formula	case	theory	remark	bond dissociation energy at 0 K [eV]
gas-phase dissociation SbMe2(NHtBu) → SbMe(NHtBu) + CH3	-	B2GP-PLYP-D3(BJ)//ωB97X-D3(BJ)	not checked against measurements	2.37
gas-phase dissociation SbCl3(NHMe2) → SbCl2(NHMe2) + Cl	-	ωB97M-V//ωB97X-D3(BJ)	not checked against measurements	3.52
gas-phase dissociation TeMe(NHtBu) → TeMe + NHtBu	-	ωB97M-V//ωB97X-D3(BJ)	not checked against measurements	1.99
isolated-molecule dissociation AsCl2(hmds) → AsCl2 + hmds	hmds: bis(trimethylsilyl)amido	r2SCAN-D4//ωB97X-D3(BJ)	not checked against measurements	2.94